Computed values

rVV10 run on CTe2 (carbon ditelluride) in No. 60 (remark: doubtful) finished: hole effective mass (harmonic mean over directions) = 0.300 m_0